Calculated properties

DFT-PBEsol gives MgAu2ZnGa (P3m1, No. 156) a bulk modulus B of 93 GPa. DFT-PBEsol predicts that FrCsAgGaF6 (F-43m, No. 216) has a bulk modulus B of 50 GPa. PET-OMat-S (machine-learned potential) gives CaAu3Si (I4mm) a bulk modulus B of 83 GPa. DFT-PBEsol predicts that InScCu2O2Te2 (P4mm, No. 99) has a bulk modulus B of 62 GPa. PET-OMAD-S (machine-learned potential) predicts that WAu5 (Cmmm) has a bulk modulus B of 191 GPa. SevenNet-l3i5 (machine-learned potential) predicts that Sc3HfGa2C2 (P3m1, No. 156) has a bulk modulus B of 96 GPa. PET-MAD-S 1.6 (machine-learned potential) gives BaSn3Te4 (Cmmm, No. 65) a bulk modulus B of 37 GPa. PET-OMat-S (machine-learned potential) predicts that WVIr2 (P4/mmm, No. 123) has a bulk modulus B of 281 GPa. hybrid DFT (HSE06) predicts that TaMo2Si2C5 (P3m1, No. 156) has a bulk modulus B of 234 GPa. DFT-PBEsol predicts that SrRhSi6 (P4/mmm) has a bulk modulus B of 109 GPa. DFT-PBEsol predicts that Pb4SnTe5 (I4/mmm) has a bulk modulus B of 45 GPa. PET-OMat-S (machine-learned potential) predicts that La2PdCu3 (Pmm2) has a bulk modulus B of 71 GPa. PET-OMAD-S (machine-learned potential) predicts that CaSnPbTe3 (Imm2, No. 44) has a bulk modulus B of 39 GPa. DFT-PBEsol predicts that NaBiTe2 (R3m, No. 160) has a bulk modulus B of 30 GPa. PET-OMat-S (machine-learned potential) gives MoTaNbC3 (P-3m1, No. 164) a bulk modulus B of 305 GPa. SevenNet-l3i5 (machine-learned potential) predicts that TaNbRu (Fmmm, No. 69) has a bulk modulus B of 178 GPa.